We ran PET-MAD-S 1.6 (machine-learned potential) on a neutral Se monovacancy in a sheet of WSSe (supercell of 36 atoms at an in-plane biaxial strain of -1%, chemical potentials of the pure elements) and found that its formation enthalpy is 2.41 eV.
We ran RPBE+D3 on a neutral H interstitial defect in ordered GaSe0.75S0.25 in #156 (32-atom supercell at +2% equibiaxial strain parallel to (0001), pure elements as reservoirs) (remark: doubtful: it includes the strain energy of another functional's geometry) and found that its formation enthalpy is 1.48 eV.
We ran SevenNet-l3i5 (machine-learned potential) on neutral In on the P site (next to 1 Ga and 3 In) in CuPt-type In0.5Ga0.5P (28 atoms per supercell, pure elements as reference) and found that its formation enthalpy is 1.84 eV.
When a neutral Ge vacancy (site 3 of 3) in Sn4SiGe3 in Pm (32-atom cell, from the pure elements) is calculated with DFT-r2SCAN (remark: doubtful: it includes the strain energy of another functional's geometry), the formation enthalpy is 2.20 eV.